Calculated properties

Pt on one N site 2.1 Å below the TiN(100) surface by rev-vdW-DF2 => height of Pt relative to the top atomic plane of the clean surface -1.46 angstrom, Pt displacement from the ideal lattice site 0.68 angstrom, shortest Pt–Ti distance 2.27 angstrom, AIM atomic charge q_Pt -1.25 e, max. host atom displacement 0.99 angstrom